DFT results

[r2SCAN+rVV10] K2MnCl4Br2 (space group I4/mmm, tetragonal), +1.2% equibiaxial strain in (001): magnetic moment per atom = 0.3 Bohr magnetons per atom
[SOGGA] Ti2Te (space group P6_3/mmc, hexagonal), lattice fixed to that of Pt2Te: magnetic moment per atom = 0.5 Bohr magnetons per atom
[LDA] Fe2CuAl3 (space group P4/mmm, tetragonal): magnetic moment per atom = 0.0 Bohr magnetons per atom
[HSE06] TaCo3Zn2 (space group P4/mmm) (remark: doubtful: the cell isn't fully relaxed): magnetic moment per atom = 0.8 Bohr magnetons per atom
[HSE06] Mo2Ru3Ni (space group P-6m2, hexagonal), under +2.25% shear between [11-20] and [1-100]: magnetic moment per atom = 0.2 Bohr magnetons per atom
[HISS] HfVSi2O7 (space group C2, monoclinic), P = 4.5 GPa: magnetic moment per atom = 0.3 Bohr magnetons per atom
[BEEF-vdW] Ba2ZrFeO6 (space group Fm-3m, cubic): magnetic moment per atom = 0.4 Bohr magnetons per atom
[PBEsol] RuNi5Sn2 (space group I4/mmm, tetragonal): magnetic moment per atom = 0.2 Bohr magnetons per atom